{"compound": "initially adsorbate-free Mo(100) slab with F added at an areal density of 15.2 nm⁻²", "system": "recoil ejection of F from the surface, 0.79 nm² slab at 0 K, outermost F with 2 bonds to substrate Mo, launched at 4.841 eV along the outward normal, single run", "method": "r2SCAN molecular dynamics", "restoring force on F at 7.97 fs [eV/Å]": 2.99, "restoring force on F at 17.63 fs [eV/Å]": 2.72, "restoring force on F at 28.24 fs [eV/Å]": 1.66, "restoring force on F at 45.9 fs [eV/Å]": 0.64, "restoring force on F at 72.05 fs [eV/Å]": 0.21}
{"compound": "SiH3N(CH3)2* → SiH2N(CH3)2* + H* on Cl-precovered, Si-terminated Mo3Si(110) (8.9 Cl/nm²)", "system": "simulation cell of 1.35 nm² in the surface plane", "method": "optB88-vdW//rev-vdW-DF2", "remark": "the same calculation in rev-vdW-DF2 missed its lab check on clean surfaces' barriers; the layer rearranges into a higher form than its reference, and a lower one may exist", "forward barrier Ea,fwd, referenced to the adsorbed reactant [eV]": 1.84, "energy of the activated complex relative to the reactant in the gas phase [eV]": 1.30}